DFT results

- tetragonal CdIn₂SiAs₄ (I4̄2m, no. 121): DFT (r2SCAN) volume 26.2 Å³/atom